First-principles data

[RPBE//r²SCAN+rVV10] α-cristobalite SiO2(101) with 4.9 F per nm², etch step (*O)3SiF + CHF3(g) → (*O)2SiF2 + *OCHF2 (CHF3 breaking the Si-O back bond), 1.63 nm² cell (remark: r2SCAN+rVV10 missed its lab check on barriers): activation barrier (from the adsorbed state) = 2.97 eV, transition-state energy (relative to the separated reactants) = 3.10 eV, reverse barrier = 1.53 eV, overall barrier (largest rise from any state to a later one) = 3.10 eV
[RPBE//r²SCAN+rVV10] H-terminated Si(001)-(2×1) under +1.5% in-plane strain, reaction GeH4(g) + H* → GeH3* + H2(g) (exchange with a surface group; the molecule's Ge atom gives one of its own H atoms to the leaving group, and takes the surface's) at a surface Si atom, 2.44 nm² surface cell (remark: not checked against measurements; a lower path may exist): activation barrier (from the adsorbed state) = 1.93 eV, transition-state energy (relative to the separated reactants) = 2.11 eV, reverse barrier (from the adsorbed products) = 2.21 eV, overall barrier (largest rise from any state to a later one, desorption included) = 2.11 eV